Simulation summary

PBEsol on HSE06 geometries run on 4H-SiC, Mg(Si)–Be(Si) pair, 4H polytype, charge 0, spin 1, on the hexagonal site of Si and the hexagonal site of Si, about C1 symmetry (remark: may be spin-contaminated) finished: summed spin population Σρ(Be) = 0.01 electrons, summed spin population Σρ(C) = 1.78 electrons, summed spin population Σρ(Mg) = 0.08 electrons, summed spin population Σρ(Si) = 0.13 electrons
r²SCAN on HSE06 geometries run on C (Fd-3m, No. 227), Sn(C)–Be(C) pair, Q = +1, S = 1/2, point group ~Cs finished: summed spin population Σρ(Be) = 0.02 electrons, summed spin population Σρ(C) = 0.96 electrons, summed spin population Σρ(Sn) = 0.02 electrons